Computed values

Formula, Space group, Method, Average DOS within approximately ±0.2 eV of the Fermi level [states/eV per atom], Fermi velocity averaged over the Fermi surface [10⁵ m/s], Spin polarisation in the vicinity of the Fermi level [%], Maximum local spin moment [μB]
FeCoPt, "I4mm, no. 107", DFT-PBEsol, 1.125, 2.967, -55.67, 2.766